Computed values

When orthorhombic Rb$_2$Li$_2$ZnCdSe$_4$ [C222, orthorhombic] is calculated with r²SCAN, the electron effective mass is 0.22 m_e.